Relaxed structures from a DFT study of In on Hf's site near the interface of amorphous HfO2 on amorphous InGa3Zn2O8

They can include metastable forms and reference structures, such as a clean host or a free molecule. Learned potentials proposed many of the starting structures, and made any amorphous part.

A periodic cell (Ga30Hf39In11O160Zn20, net moment 1 μB), relaxed in r2SCAN:
260
Lattice="11 0 0 0 11 0 0 0 25.96" pbc="T T T"
O 6.189 8.432 0.041
Ga 0.882 4.819 0.157
O 0.848 1.264 0.339
Ga 1.761 9.375 0.603
O 4.206 0.03 0.711
O 4.496 5.739 0.749
O 10.279 5.817 0.915
O 0.394 8.144 0.913
O 3.376 8.466 0.892
Zn 4.787 1.89 1.002
In 9.723 2.502 1.146
O 7.726 9.948 1.301
Zn 7.31 0.837 1.665
O 1.818 5.499 1.659
O 7.172 5.852 1.701
Zn 7.05 7.968 1.777
In 9.792 9.777 1.83
Zn 5.696 4.571 2.04
O 1.059 10.394 2.001
O 6.246 2.627 2.138
Ga 4.488 9.775 2.077
Ga 1.475 1.275 2.205
O 3.193 2.054 2.237
O 0.577 2.971 2.347
Ga 0.506 6.763 2.266
O 8.979 7.748 2.369
O 9.39 0.85 2.464
In 3.47 6.754 2.452
O 8.921 3.756 2.625
Ga 8.871 5.648 2.557
Zn 2.65 3.864 2.687
O 5.206 8.078 2.854
O 5.785 0.056 2.958
O 1.725 7.845 3.14
O 4.25 4.903 3.386
O 10.594 5.789 3.547
O 3.365 10.16 3.505
Zn 7.537 2.86 3.633
Zn 4.094 1.004 3.738
Ga 1.529 9.642 3.761
Ga 0.138 4.046 3.856
O 10.298 9.622 3.989
O 1.193 0.753 4.112
O 8.183 6.044 4.328
In 10.092 0.775 4.506
O 1.882 4.255 4.528
In 9.033 7.959 4.518
Ga 6.745 10.643 4.451
Ga 5.418 7.871 4.714
O 7.074 8.876 4.693
O 8.02 0.963 4.927
O 3.452 6.883 4.888
O 10.254 2.944 5.031
O 6.606 3.544 5.123
Ga 3.45 5.031 5.161
O 3.69 1.979 5.286
Ga 7.202 5.182 5.568
O 1.609 9.287 5.608
O 5.879 6.427 5.721
O 5.859 0.232 5.958
In 1.911 1.261 6.043
Zn 5.061 2.908 6.194
Ga 2.749 7.998 6.15
O 4.561 8.679 6.348
O 9.722 7.906 6.476
O 10.815 0.324 6.567
Zn 0.009 9.315 6.702
Ga 7.443 1.099 6.755
Ga 10.437 3.401 6.798
O 4.052 4.524 6.848
Ga 4.737 10.372 7.105
O 1.054 2.671 7.322
O 10.527 5.149 7.288
O 7.925 5.185 7.29
O 3.028 0.006 7.398
Zn 5.647 7.224 7.419
O 6.307 2.306 7.579
O 9.083 2.314 7.563
Ga 9.111 6.609 7.63
O 2.025 7.416 7.731
O 8.305 10.751 7.776
Ga 9.915 0.632 8.207
O 7.395 7.64 8.234
Zn 0.918 5.865 8.294
O 5.773 10.396 8.606
In 7.685 3.592 8.678
O 0.393 9.808 8.668
Ga 4.193 4.654 8.788
O 4.539 6.644 8.89
Ga 7.439 9.414 8.855
Ga 2.195 10.326 8.904
Zn 1.76 2.655 9.032
O 3.764 2.853 9.148
Zn 5.46 1.513 9.179
O 10.197 6.892 9.218
Ga 2.846 7.377 9.464
O 6.002 4.609 9.591
O 2.364 5.449 9.608
O 3.459 9.166 9.58
O 1.944 0.769 9.971
O 9.907 1.001 10.039
Ga 10.714 8.685 10.021
O 7.173 2.031 10.083
O 8.938 9.326 10.128
In 6.322 6.632 10.188
O 8.86 4.152 10.444
O 6.42 8.826 10.485
O 1.334 7.828 10.608
Ga 9.551 5.863 10.685
Ga 4.859 9.876 10.684
O 4.837 0.698 10.789
O 1.127 3.134 10.77
Ga 8.304 0.916 11.013
Zn 0.488 0.444 11.148
In 3.31 1.99 11.21
O 8.143 6.852 11.188
Ga 1.841 4.795 11.428
Zn 7.208 3.459 11.541
O 3.543 4.018 11.69
O 10.97 5.317 11.694
Ga 7.948 8.795 11.691
O 5.07 6.685 11.863
O 0.079 9.601 11.856
In 10.259 3.138 12.022
O 7.688 10.668 12.212
O 4.511 9.364 12.397
O 8.337 2.094 12.498
Ga 4.731 5.064 12.526
Ga 1.131 8.037 12.499
O 10.965 1.286 12.821
O 2.106 6.318 12.823
O 2.796 0.93 12.924
O 6.24 4.13 12.969
Zn 5.687 8.051 13.195
O 1.281 3.718 13.334
O 10.582 7.405 13.407
O 7.59 8.234 13.387
Zn 10.359 10.401 13.464
Zn 3.451 10.218 13.64
O 9.702 4.189 13.816
Hf 0.242 5.517 13.876
Hf 7.402 0.801 14.081
Hf 1.55 1.934 14.103
O 2.1 8.616 14.061
O 4.298 5.24 14.373
Zn 8.912 7.437 14.543
O 5.714 2.021 14.697
Hf 3.172 6.92 14.711
O 8.912 10.669 14.729
Hf 5.743 4.014 15.038
O 4.912 7.939 14.97
O 0.529 10.802 15.043
O 8.451 2.131 15.33
O 6.113 10.61 15.256
O 1.655 5.666 15.367
O 3.017 2.431 15.497
O 3.29 10.572 15.532
O 7.335 5.056 15.586
O 10.067 5.947 15.617
O 0.379 2.206 15.754
Hf 9.135 4.075 15.816
Hf 9.931 0.848 16.095
Hf 4.598 0.981 16.113
O 7.936 7.853 16.17
Hf 1.554 9.461 16.15
Hf 6.158 8.862 16.418
O 2.688 7.672 16.602
O 10.982 8.109 16.698
O 5.401 3.956 17.018
O 10.957 4.124 17.064
Hf 0.683 6.21 17.082
Hf 1.823 2.99 17.152
O 10.119 10.383 17.487
O 5.964 1.222 17.592
O 5.468 7.201 17.555
O 8.435 4.284 17.729
Hf 9.13 8.489 17.74
Hf 6.848 5.648 17.789
O 9.514 1.843 17.866
O 3.499 1.872 17.884
O 4.93 9.736 17.895
O 7.494 9.705 17.877
O 2.136 10.085 17.895
O 2.184 4.829 18.009
Hf 3.673 8.095 18.434
O 1.042 1.774 18.56
O 8.23 6.853 18.699
Hf 5.288 2.85 18.787
Hf 10.047 3.659 18.902
O 10.742 5.775 18.906
O 1.644 7.521 18.989
Hf 10.071 0.426 19.233
Hf 6.413 10.941 19.196
Hf 2.696 0.489 19.31
O 6.076 4.787 19.403
O 10.122 8.44 19.544
O 3.83 6.466 19.664
O 6.927 2.112 19.795
Hf 1.784 5.63 19.916
O 4.654 0.931 19.964
O 3.261 9.438 20.085
O 8.367 10.809 20.11
O 0.765 10.807 20.19
O 0.736 3.9 20.301
O 8.875 4.538 20.305
O 9.854 2.089 20.439
O 4.201 3.439 20.415
Hf 9.461 6.506 20.459
Hf 0.947 8.784 20.517
O 6.143 9.717 20.869
O 2.399 1.593 21.103
Hf 4.755 5.323 21.157
Hf 7.621 3.246 21.294
O 0.397 6.779 21.278
O 8.061 7.675 21.346
Hf 0.588 2.256 21.466
O 2.663 5.588 21.736
Hf 8.081 9.626 21.784
Hf 4.369 9.056 21.869
O 10.277 9.424 21.938
Hf 4.251 1.995 21.985
O 6.657 4.91 21.969
O 5.281 7.168 22.015
O 2.272 8.431 22.119
O 6.26 2.152 22.534
O 4.306 10.968 22.475
O 9.13 5.726 22.574
O 8.743 2.762 22.925
O 4.282 3.995 22.875
Hf 7.201 6.687 22.965
O 0.558 3.453 23.075
Hf 1.643 6.761 23.063
O 0.42 0.931 23.173
O 7.039 8.756 23.416
O 8.66 10.722 23.473
Hf 10.654 10.153 23.736
Hf 9.741 4.297 23.811
O 3.234 1.787 23.952
O 0.407 8.221 24.026
O 4.156 8.88 24.009
Hf 7.151 2.237 24.435
O 3.077 6.31 24.411
O 0.289 5.766 24.492
O 5.78 5.977 24.478
Hf 1.371 2.15 24.566
In 4.093 10.907 24.578
O 6.233 0.356 24.802
Hf 4.16 4.463 24.76
O 8.365 6.883 24.8
O 8.091 4.037 24.996
Hf 7.51 9.852 25.115
O 1.61 10.439 25.058
Hf 4.568 7.469 25.341
O 5.468 3.024 25.421
Hf 10.19 7.348 25.388
O 10.746 3.393 25.523
O 2.349 3.81 25.461
O 9.605 9.434 25.487
Zn 7.241 5.558 25.788
O 8.294 1.433 25.943

A periodic cell (Ga30Hf39In11O160Zn20, net moment 1 μB), relaxed in r2SCAN:
260
Lattice="11 0 0 0 11 0 0 0 25.96" pbc="T T T"
O 6.245 8.419 0.047
Ga 0.848 4.832 0.188
O 0.661 1.357 0.427
Ga 1.771 9.381 0.527
O 4.21 0.013 0.704
O 4.507 5.711 0.745
O 0.423 8.127 0.899
O 3.397 8.453 0.892
Zn 4.738 1.886 0.957
O 10.25 5.835 0.969
In 9.778 2.43 1.133
O 7.682 9.983 1.293
Zn 7.25 0.863 1.674
O 1.815 5.516 1.671
O 7.172 5.85 1.692
Zn 7.062 7.945 1.754
In 9.822 9.788 1.809
Zn 5.682 4.559 2.038
O 1.092 10.379 1.969
O 6.207 2.61 2.142
Ga 4.478 9.764 2.068
Ga 1.438 1.3 2.155
O 3.174 2.056 2.216
Ga 0.52 6.779 2.279
O 8.94 7.804 2.332
O 0.595 3.044 2.424
In 3.477 6.755 2.437
O 9.339 0.816 2.474
Ga 8.887 5.601 2.519
O 8.893 3.716 2.571
Zn 2.62 3.861 2.714
O 5.228 8.075 2.842
O 5.801 0.061 2.961
O 1.739 7.843 3.167
O 4.245 4.903 3.388
O 3.392 10.154 3.521
Zn 7.535 2.863 3.624
O 10.577 5.826 3.569
Zn 4.088 1.016 3.703
Ga 1.544 9.652 3.735
Ga 0.16 4.093 3.913
O 10.31 9.607 3.975
O 1.182 0.751 4.084
O 8.162 6.037 4.279
In 10.091 0.775 4.499
In 9.037 7.942 4.492
Ga 6.75 10.643 4.463
O 1.893 4.308 4.586
Ga 5.424 7.87 4.707
O 7.081 8.876 4.701
O 8.025 0.964 4.935
O 3.491 6.912 4.886
O 10.24 2.963 5.038
O 6.609 3.538 5.119
Ga 3.48 5.06 5.172
O 3.689 1.969 5.271
Ga 7.212 5.18 5.549
O 1.627 9.318 5.601
O 5.895 6.428 5.719
O 5.87 0.238 5.972
In 1.912 1.235 6.021
Ga 2.764 8.025 6.139
Zn 5.059 2.897 6.182
O 4.579 8.687 6.363
O 9.73 7.89 6.455
O 10.807 0.314 6.553
Zn 0.009 9.307 6.673
Ga 7.455 1.109 6.76
Ga 10.443 3.387 6.807
O 4.078 4.527 6.852
Ga 4.747 10.379 7.115
O 1.054 2.638 7.319
O 10.537 5.135 7.3
O 7.939 5.181 7.272
O 3.039 0.015 7.402
Zn 5.659 7.223 7.415
O 6.307 2.312 7.583
O 9.082 2.304 7.568
Ga 9.122 6.605 7.622
O 2.039 7.42 7.717
O 8.305 10.747 7.777
Ga 9.923 0.616 8.204
O 7.406 7.637 8.233
Zn 0.936 5.867 8.278
O 5.773 10.404 8.631
In 7.692 3.599 8.675
O 0.396 9.808 8.655
Ga 4.206 4.658 8.786
O 4.553 6.65 8.892
Ga 7.452 9.411 8.853
Ga 2.198 10.327 8.898
Zn 1.774 2.645 9.021
Zn 5.46 1.538 9.187
O 3.778 2.852 9.152
O 10.206 6.893 9.211
Ga 2.856 7.38 9.453
O 6.013 4.613 9.592
O 2.378 5.451 9.598
O 3.463 9.17 9.58
O 1.951 0.766 9.971
O 9.911 0.997 10.033
Ga 10.725 8.681 10.011
O 7.176 2.035 10.085
O 8.952 9.323 10.121
In 6.332 6.634 10.19
O 8.868 4.152 10.438
O 6.435 8.823 10.482
O 1.344 7.827 10.601
Ga 9.564 5.862 10.678
Ga 4.88 9.888 10.653
O 4.841 0.713 10.793
O 1.152 3.134 10.764
Ga 8.312 0.92 11.013
Zn 0.49 0.435 11.139
In 3.3 1.999 11.221
O 8.157 6.852 11.188
Ga 1.853 4.802 11.421
Zn 7.22 3.466 11.545
O 3.557 4.03 11.686
O 10.982 5.314 11.687
Ga 7.967 8.797 11.684
O 5.078 6.7 11.869
O 0.083 9.595 11.853
In 10.272 3.14 12.024
O 7.702 10.665 12.209
O 4.553 9.401 12.389
O 8.342 2.096 12.495
Ga 4.739 5.074 12.535
Ga 1.138 8.034 12.495
O 10.967 1.281 12.806
O 2.114 6.315 12.82
O 2.797 0.922 12.925
O 6.249 4.141 12.969
Zn 5.699 8.065 13.189
O 1.282 3.707 13.33
O 10.591 7.4 13.404
O 7.603 8.229 13.379
Zn 10.371 10.405 13.465
Zn 3.462 10.216 13.638
O 9.705 4.193 13.812
Hf 0.251 5.512 13.877
O 2.116 8.62 14.046
Hf 7.404 0.798 14.088
Hf 1.542 1.92 14.108
O 4.309 5.244 14.38
Zn 8.931 7.44 14.553
O 5.713 2.023 14.693
Hf 3.18 6.923 14.715
O 8.924 10.671 14.727
Hf 5.758 4.016 15.044
O 4.92 7.949 14.958
O 0.55 10.825 15.042
O 8.444 2.128 15.332
O 6.125 10.61 15.262
O 1.662 5.667 15.369
O 3.003 2.42 15.495
O 3.309 10.565 15.53
O 7.348 5.056 15.59
O 10.075 5.945 15.615
O 0.349 2.234 15.736
Hf 9.152 4.068 15.822
Hf 9.931 0.852 16.101
Hf 4.597 0.99 16.113
O 7.95 7.878 16.162
Hf 1.561 9.467 16.156
Hf 6.162 8.861 16.434
O 2.696 7.678 16.597
O 10.99 8.113 16.695
O 5.405 3.937 17.018
Hf 1.817 2.997 17.149
O 10.961 4.131 17.071
Hf 0.69 6.215 17.091
O 5.472 7.179 17.539
O 10.128 10.384 17.487
O 5.949 1.205 17.601
O 8.442 4.276 17.726
Hf 9.135 8.495 17.748
Hf 6.853 5.628 17.801
O 9.51 1.843 17.87
O 3.492 1.881 17.885
O 4.94 9.706 17.923
O 7.495 9.703 17.892
O 2.146 10.102 17.886
O 2.187 4.828 18.012
Hf 3.677 8.077 18.44
O 1.032 1.775 18.537
O 8.231 6.85 18.691
Hf 5.273 2.838 18.801
Hf 10.055 3.654 18.912
O 10.744 5.772 18.909
O 1.646 7.512 18.981
Hf 10.084 0.428 19.239
Hf 6.412 10.94 19.218
Hf 2.682 0.499 19.317
O 6.078 4.765 19.411
O 10.13 8.439 19.547
O 3.831 6.451 19.667
O 6.918 2.091 19.796
Hf 1.781 5.623 19.926
O 4.633 0.925 19.97
O 3.244 9.417 20.087
O 8.378 10.809 20.111
O 0.779 10.793 20.171
O 0.729 3.902 20.317
O 8.862 4.53 20.291
O 9.865 2.085 20.448
O 4.193 3.435 20.433
Hf 9.461 6.503 20.458
Hf 0.961 8.78 20.528
O 6.155 9.746 20.913
O 2.362 1.617 21.103
Hf 4.746 5.32 21.177
Hf 7.605 3.249 21.287
O 0.401 6.778 21.273
O 8.068 7.691 21.332
Hf 0.562 2.281 21.53
O 2.658 5.594 21.748
Hf 8.128 9.638 21.797
Hf 4.374 9.063 21.863
O 10.303 9.467 21.936
Hf 4.197 2 22.02
O 6.648 4.905 21.976
O 5.301 7.174 21.991
O 2.266 8.429 22.151
O 6.223 2.156 22.519
O 9.129 5.733 22.53
O 4.222 10.97 22.475
O 8.715 2.776 22.919
O 4.258 4.002 22.892
Hf 7.213 6.686 22.948
O 0.508 3.478 23.122
Hf 1.616 6.755 23.077
O 0.399 0.952 23.216
O 7.126 8.739 23.447
O 8.683 10.745 23.488
Hf 9.687 4.327 23.835
Hf 10.713 10.137 23.767
O 3.158 1.811 23.985
O 0.298 8.161 23.971
O 4.272 8.853 23.981
Hf 7.092 2.213 24.409
O 3.062 6.332 24.438
O 0.282 5.776 24.532
O 5.764 5.978 24.463
In 3.905 10.861 24.567
O 6.157 0.35 24.75
Hf 1.283 2.149 24.666
Hf 4.11 4.459 24.78
O 8.387 6.747 24.784
O 1.718 10.286 24.915
O 8.021 3.985 24.995
Hf 7.497 9.926 25.085
Hf 4.587 7.466 25.332
O 5.429 3.02 25.417
Hf 10.161 7.346 25.406
O 10.656 3.48 25.527
O 2.308 3.814 25.503
O 9.602 9.439 25.515
Zn 7.188 5.506 25.782
O 8.227 1.369 25.955

A periodic cell (Ga30Hf39In11O160Zn20, charge +1), relaxed in r2SCAN:
260
Lattice="11 0 0 0 11 0 0 0 25.96" pbc="T T T"
O 6.247 8.404 0.034
Ga 0.853 4.829 0.193
O 0.667 1.354 0.426
Ga 1.773 9.384 0.534
O 4.213 0.015 0.707
O 4.508 5.703 0.737
O 0.422 8.133 0.904
O 3.398 8.454 0.888
Zn 4.747 1.885 0.969
O 10.259 5.833 0.967
In 9.771 2.437 1.137
O 7.689 9.968 1.303
Zn 7.261 0.846 1.68
O 1.822 5.518 1.674
O 7.173 5.854 1.695
Zn 7.069 7.962 1.753
In 9.817 9.787 1.811
Zn 5.689 4.562 2.041
O 1.092 10.387 1.97
O 6.217 2.611 2.145
Ga 4.48 9.766 2.072
Ga 1.442 1.303 2.163
O 3.178 2.059 2.221
Ga 0.523 6.78 2.282
O 8.949 7.786 2.338
O 0.597 3.045 2.418
In 3.48 6.759 2.436
O 9.345 0.822 2.475
Ga 8.889 5.611 2.525
O 8.891 3.723 2.576
Zn 2.628 3.865 2.715
O 5.228 8.077 2.841
O 5.8 0.063 2.967
O 1.742 7.848 3.165
O 4.252 4.907 3.388
O 3.391 10.156 3.521
Zn 7.541 2.855 3.632
O 10.584 5.824 3.571
Zn 4.088 1.015 3.707
Ga 1.542 9.655 3.737
Ga 0.165 4.093 3.914
O 10.31 9.608 3.975
O 1.182 0.753 4.087
O 8.168 6.034 4.289
In 10.09 0.775 4.498
In 9.038 7.943 4.497
Ga 6.749 10.642 4.47
O 1.901 4.303 4.585
Ga 5.425 7.869 4.705
O 7.08 8.875 4.704
O 8.023 0.968 4.934
O 3.489 6.916 4.885
O 10.244 2.961 5.037
O 6.62 3.526 5.138
Ga 3.483 5.066 5.174
O 3.691 1.962 5.279
Ga 7.211 5.179 5.553
O 1.629 9.326 5.604
O 5.887 6.42 5.715
O 5.875 0.239 5.984
In 1.908 1.231 6.024
Ga 2.765 8.031 6.139
Zn 5.055 2.898 6.184
O 4.581 8.689 6.368
O 9.729 7.893 6.46
O 10.802 0.314 6.555
Zn 0.009 9.308 6.672
Ga 7.458 1.121 6.759
Ga 10.44 3.385 6.806
O 4.075 4.524 6.857
Ga 4.745 10.382 7.119
O 1.05 2.634 7.322
O 10.531 5.132 7.301
O 7.931 5.187 7.28
O 3.039 0.019 7.409
Zn 5.657 7.22 7.411
O 6.295 2.313 7.597
O 9.072 2.305 7.564
Ga 9.122 6.604 7.622
O 2.04 7.423 7.716
O 8.296 10.753 7.782
Ga 9.919 0.616 8.203
O 7.401 7.64 8.235
Zn 0.939 5.866 8.264
In 7.693 3.605 8.677
O 0.395 9.809 8.656
O 5.76 10.417 8.65
Ga 4.206 4.659 8.789
O 4.555 6.65 8.895
Ga 7.454 9.413 8.851
Ga 2.195 10.325 8.9
Zn 1.775 2.635 9.021
Zn 5.457 1.549 9.196
O 3.786 2.844 9.16
O 10.203 6.89 9.213
Ga 2.856 7.379 9.45
O 6.013 4.612 9.604
O 2.38 5.447 9.589
O 3.461 9.17 9.588
O 1.953 0.762 9.978
O 9.91 1.004 10.031
Ga 10.726 8.674 10.005
O 7.168 2.032 10.088
O 8.954 9.323 10.116
In 6.334 6.638 10.186
O 8.865 4.149 10.442
O 6.44 8.824 10.483
O 1.344 7.822 10.599
Ga 4.89 9.895 10.629
Ga 9.563 5.86 10.68
O 4.844 0.724 10.801
O 1.169 3.131 10.767
Ga 8.314 0.917 11.012
Zn 0.485 0.423 11.134
In 3.288 2.007 11.232
O 8.157 6.853 11.196
Ga 1.856 4.81 11.411
Zn 7.22 3.472 11.548
O 3.56 4.042 11.682
O 10.983 5.305 11.683
Ga 7.977 8.798 11.679
O 5.079 6.716 11.872
O 0.074 9.588 11.853
In 10.277 3.135 12.022
O 7.711 10.661 12.21
O 4.581 9.436 12.388
O 8.338 2.096 12.492
Ga 4.74 5.085 12.535
Ga 1.131 8.031 12.492
O 10.965 1.275 12.801
O 2.11 6.313 12.819
O 2.801 0.917 12.93
O 6.248 4.15 12.969
Zn 5.701 8.075 13.18
O 1.279 3.696 13.334
O 10.585 7.392 13.402
O 7.604 8.234 13.381
Zn 10.362 10.403 13.463
Zn 3.457 10.215 13.637
O 9.701 4.188 13.809
Hf 0.251 5.502 13.873
O 2.119 8.623 14.034
Hf 7.4 0.8 14.087
Hf 1.536 1.909 14.113
O 4.306 5.248 14.379
Zn 8.936 7.436 14.559
O 5.709 2.022 14.693
Hf 3.175 6.922 14.711
O 8.917 10.667 14.728
O 4.92 7.954 14.944
Hf 5.752 4.016 15.043
O 0.545 10.823 15.038
O 8.439 2.127 15.329
O 6.119 10.61 15.257
O 1.659 5.667 15.366
O 2.998 2.413 15.498
O 3.303 10.562 15.528
O 7.342 5.058 15.589
O 10.071 5.943 15.611
O 0.345 2.228 15.741
Hf 9.144 4.066 15.817
Hf 9.925 0.849 16.102
Hf 4.593 0.988 16.115
O 7.945 7.87 16.162
Hf 1.554 9.466 16.156
Hf 6.162 8.867 16.426
O 2.692 7.682 16.59
O 10.984 8.108 16.693
O 5.4 3.94 17.017
Hf 1.813 2.99 17.149
O 10.956 4.129 17.068
Hf 0.683 6.209 17.086
O 5.46 7.189 17.536
O 10.133 10.382 17.488
O 5.949 1.208 17.601
O 8.435 4.278 17.723
Hf 6.851 5.637 17.79
Hf 9.134 8.494 17.751
O 9.504 1.841 17.869
O 3.49 1.878 17.887
O 4.936 9.719 17.908
O 7.494 9.703 17.886
O 2.154 10.085 17.889
O 2.183 4.826 18.008
Hf 3.669 8.095 18.429
O 1.028 1.764 18.536
O 8.228 6.851 18.69
Hf 5.272 2.841 18.798
Hf 10.046 3.653 18.909
O 10.743 5.769 18.908
O 1.649 7.508 18.984
Hf 10.086 0.43 19.238
Hf 6.416 10.944 19.218
Hf 2.681 0.495 19.318
O 6.065 4.781 19.403
O 10.131 8.431 19.547
O 3.832 6.454 19.66
O 6.917 2.093 19.799
Hf 1.777 5.611 19.917
O 4.634 0.923 19.971
O 3.249 9.415 20.088
O 8.38 10.805 20.108
O 0.778 10.788 20.172
O 0.727 3.897 20.314
O 8.854 4.53 20.287
O 4.19 3.436 20.427
O 9.857 2.087 20.451
Hf 9.463 6.499 20.46
Hf 0.959 8.775 20.531
O 6.156 9.745 20.909
O 2.361 1.615 21.1
Hf 4.764 5.317 21.168
Hf 7.621 3.236 21.295
O 0.407 6.767 21.275
O 8.07 7.687 21.332
Hf 0.56 2.277 21.531
O 2.681 5.6 21.737
Hf 8.126 9.634 21.797
Hf 4.379 9.06 21.865
O 10.304 9.455 21.938
Hf 4.199 1.995 22.012
O 6.657 4.897 21.97
O 5.306 7.171 21.987
O 2.268 8.425 22.149
O 6.222 2.161 22.524
O 9.134 5.725 22.526
O 4.229 10.97 22.473
O 8.723 2.769 22.931
O 4.263 4.01 22.885
Hf 7.217 6.681 22.951
O 0.516 3.477 23.121
Hf 1.615 6.756 23.082
O 0.398 0.95 23.213
O 7.125 8.734 23.446
O 8.682 10.738 23.486
Hf 9.689 4.327 23.843
Hf 10.707 10.137 23.765
O 3.165 1.812 23.974
O 0.321 8.168 23.983
O 4.263 8.856 23.979
Hf 7.097 2.212 24.419
O 3.064 6.325 24.431
O 0.285 5.774 24.531
O 5.767 5.976 24.458
In 3.928 10.869 24.569
Hf 1.292 2.147 24.658
O 6.163 0.346 24.753
Hf 4.113 4.46 24.788
O 8.397 6.742 24.779
O 1.716 10.311 24.929
O 8.022 3.99 24.998
Hf 7.498 9.915 25.095
Hf 4.587 7.468 25.329
O 5.428 3.017 25.418
Hf 10.168 7.344 25.409
O 10.666 3.472 25.53
O 2.312 3.811 25.502
O 9.602 9.433 25.511
Zn 7.188 5.514 25.785
O 8.23 1.373 25.957
